Calculated properties

Crystal  Symmetry  System  Method  Remark  Result
Rb2NaCrF6  Fm-3m  (110) surface, 5.9 Å film  GGA-PBEsol  -  surface energy 0.45 J/m^2
Ba2ScZrO6  Fm-3m  Mo substituting for Zr, 1 in 4  MS0  -  net magnetic moment of the simulation cell (spin only) 0.003 μB; maximum local spin moment 0.000 μB
Pt12Si3Ge  P-42m, no. 111  -  PET-OMat-S (machine-learned potential)  -  maximum zone-centre phonon frequency ω_max of the modelled cell 399.9 cm⁻¹
VCrPt6  P4/mmm, no. 123  Ag_Pt (next to 8 Pt and 4 V), 1 in 24  GGA-PBEsol  -  near-Fermi-level density of states (DOS, window half-width ≈ 0.4 eV) 0.955 states/eV per atom; spin polarization near the Fermi level 59.11 %; net magnetic moment of the simulation cell (spin only) 15.82 μB; maximum local spin moment 2.979 μB
MnFe8Pt3  P2/m, no. 10  Ag_Pt (next to 11 Fe and 1 Mn), 1 in 6  HSE  not the ground state  near-Fermi-level density of states (DOS, window half-width ≈ 0.4 eV) 0.318 states/eV per atom; spin polarization near the Fermi level -49.94 %; net magnetic moment of the simulation cell (spin only) 59.04 μB; maximum local spin moment 3.978 μB
CsUAuSe3  Cmcm, no. 63  (1 1 0) surface plane, 4.0 Å film  LDA  -  maximum local spin moment 1.945 μB
Zr2PdPtIn4  P4/mmm  -  HSE  doubtful: it includes the strain energy of another functional's geometry  mixing energy relative to ZrPdIn2 and ZrPtIn2 in the P4/mmm structure -7.189 meV atom⁻¹
Nb5BGe3  P63/mcm, no. 193  V_Ge^{×}, 36-atom cell, from the pure elements  r²SCAN  -  defect formation energy 2.98 eV
Bi2TiO5  Cmc21  -  HSE  -  a-axis lattice constant 16.08 angstrom; b 5.636 angstrom; c 5.660 angstrom
ZrAgPdSn  F-43m, no. 216  -  r²SCAN  -  volume 18.7 Å³/atom
MgBeSnPbAs4  I-4  -  PET-MAD-S 1.6 (machine-learned potential)  -  C44 37.17 GPa; maximum zone-centre phonon frequency ω_max of the modelled cell 474.1 cm⁻¹; mixing energy relative to MgBeSn2As4 and MgBePb2As4 in the I-4 structure 10.18 meV atom⁻¹; Hill-averaged Poisson ratio 0.281; speed of sound (longitudinal, polycrystalline) 4.154 km/s; vt (polycrystal) 2.294 km/s
PdSeO3  -  Pd_Se^{×} in a sheet, 40-atom cell  r²SCAN+rVV10  -  theoretical width of the largest electronic gap close to EF 0.438 eV; theoretical highest occupied to lowest unoccupied eigenvalue gap 0.438 eV
La2WMoC3  Cm  (010) surface, 5.1 Å film  GGA-PBEsol  -  E_vac − EF 2.90 eV
MoPd12  Im-3, no. 204  V_Pd^{×}, 26-atom cell, Pd-rich  r²SCAN  -  defect formation energy 1.36 eV
Mn4ZnN3  P63/mmc, no. 194  -  GGA-PBEsol  -  near-Fermi-level density of states (DOS, window half-width ≈ 0.4 eV) 0.608 states/eV per atom; spin polarization near the Fermi level -20.54 %; Hill shear modulus 120.3 GPa; E_VRH 306.2 GPa; C11 410.2 GPa; C12 146.2 GPa
Y4As3Sb  Cmmm  Ge substituting for Sb, 1 in 4  GGA-PBEsol  -  substitutional energy 0.86 eV
Ta3NbIr2Al6  P3m1, no. 156  -  GGA-PBEsol  -  ΔHf -0.58 eV/atom
MoNi2Si3  R3m, no. 160  (11-20) surface plane, 7.5 Å film  mTASK  -  E_vac − EF 4.30 eV
FeAl6  Cmcm, no. 63  Cd_Al (site 1 of 3), 1 in 24  r²SCAN  -  near-Fermi-level density of states (DOS, window half-width ≈ 0.4 eV) 0.305 states/eV per atom
TaW4S8Se2  Cm, no. 8  nanosheet, 2 layers  HISS  -  near-Fermi-level density of states (DOS, window half-width ≈ 0.2 eV) 0.170 states/eV per atom
TaPtZn2  P4mm  -  r²SCAN+rVV10+SOC  -  near-Fermi-level density of states (DOS, window half-width ≈ 0.2 eV) 0.275 states/eV per atom; mean magnitude of the group velocity on the Fermi surface 6.100 10⁵ m/s
Hf3S3Se2Te  P3m1, no. 156  V_Hf^{×} (next to 3 S), 36-atom cell, from the pure elements  r²SCAN+D3(BJ)  -  defect formation energy 5.05 eV
FeCo5Al6  Cmmm, no. 65  -  PBEsol+SOC  -  theoretical electronic band gap 0.00 eV
IrAu2Zn6  C2/m, no. 12  -  SevenNet-l3i5 (machine-learned potential)  -  ΔHf -0.22 eV/atom
Rh5Cu  P4/mmm, no. 123  (1 0 1) surface plane, 10.4 Å film  r²SCAN  -  theoretical electronic band gap 0.00 eV
TiBi2  I4/mcm, no. 140  (1 0 1) surface plane, 8.9 Å film  optB86b-vdW  doubtful: it includes the strain energy of another functional's geometry  surface energy 0.91 J/m^2
Y2Se3  C2/m, no. 12  V_Y^{×} (site 2 of 3), 30-atom cell  r²SCAN  -  average outward relaxation of the first-neighbor shell around the defect 0.104 angstrom; largest displacement of a host atom 0.142 angstrom
Nb3Al2C  P4132, no. 213  (0 0 1) surface plane, 8.8 Å film  MVS  -  E_vac − EF 3.96 eV
Hf3Zr3Ti2N8  Cm, no. 8  N_i^{×}, 48-atom cell, from the pure elements  WC  doubtful: it includes the strain energy of another functional's geometry  defect formation energy 2.37 eV
Ca3WN3  P63/m, no. 176  C_N, 1 in 12  GGA-PBEsol  -  substitutional energy 2.09 eV
SrHN  I4mm, no. 107  (1 0 0) surface plane, 9.4 Å film  r²SCAN  -  surface energy 0.90 J/m^2
AcHgO6I  P312  neutral I interstitial, 27-atom cell, from the pure elements  GGA-PBEsol  -  defect formation energy 2.79 eV